Simulation summary

Task: estimate the r2SCAN on HSE06 geometries result for a fluorine–fluorine defect pair (F(O)–F(O)) in monoclinic zirconia [P21/c] (charge +1, spin 1/2, on the O site with 3 Zr at a mean 2.09 Å and the O site with 3 Zr at a mean 2.09 Å, about C1 symmetry, nucleus: Zr with 7 O at 2.05 to 2.25 Å, 3.34 Å from the atom with the most spin) (remark: hardly checked against measurements for such a metal; much of the isotropic part may be the PAW potential's error; the isotropic part is numerically unsure by about 3 MHz; the orbital term is left out, and may be large; the isotropic part lacks core polarization; in a test radical the isotropic part was over 25% off the all-electron value).
Answer: isotropic component of the ⁹¹Zr hyperfine tensor -4.37 MHz